Within transition-state theory on optB88-vdW//r2SCAN+rVV10, the reaction C4H7O2* → C4H7O* + O* at a full inhibitor layer of butanoic acid (bound by nPrCOOH → C4H7O2* + ½ H2; 6.1 per nm²) on bare Cu(111) (1.48 nm² cell) (remark: r2SCAN+rVV10 missed its lab check on layers' densities and losses; with estimated vibrations) is found to have a lg(k_forward/s⁻¹) at 250 °C of -7.6.
Within transition-state theory on rev-vdW-DF2//r2SCAN+rVV10, the reaction PC8H19O3* → C8H18 + PHO3* at a full inhibitor layer of octylphosphonic acid (bound by OctPO3H2 → PC8H18O3* + ½ H2; 5.4 per nm²) on clean tungsten (110) surface (1.48 nm² cell) (remark: r2SCAN+rVV10 missed its lab check on layers' densities and losses; with estimated vibrations) is found to have a lg(k_forward/s⁻¹) at 250 °C of -4.0.
Within transition-state theory on optB88-vdW//r2SCAN+rVV10, the reaction C6H5FN* + H* → FC6H4NH2 at a full inhibitor layer of FC6H4NH2 (bound by FC6H4NH2 + OH* → C6H5NF* + H2O; 3.3 per nm²) on amorphous HfO2 with 6.7 OH per 100 Å² of surface (1.19 nm² cell) (remark: r2SCAN+rVV10 missed its lab check on layers' densities and losses; one patch of a glass that a learned potential made; with estimated vibrations) is found to have a lg(k_forward/s⁻¹) at 250 °C of 3.9.
Within transition-state theory on optB88-vdW//r2SCAN+rVV10, the reaction C4H9S* → C4H9* + S* at a full inhibitor layer of butanethiol (bound by BuSH → C4H9S* + ½ H2; 5.0 per nm²) on 0.50 ML O/Mo(110) in the (2×1) phase (3-fold hollow sites) (1.82 nm² cell) (remark: r2SCAN+rVV10 missed its lab check on layers' densities and losses; with estimated vibrations) is found to have a lg(k_forward/s⁻¹) at 250 °C of 3.7.